Calculated properties

Calculations on the aqueous species Fe(C2H9N2)(OH)(H2O)4³⁺ (octahedral, sextet, ligand bound by 1 amine N, protonated at amine N; ligand, in any protonation state: ethylenediamine) with B3LYP-D4/C-PCM with no outer waters yield a Fe–N(amine) bond length of 2.143 angstrom, a Fe–OOH distance of 1.850 angstrom, a shortest iron–water bond length of 2.083 angstrom and a longest Fe–water bond distance of 2.149 angstrom.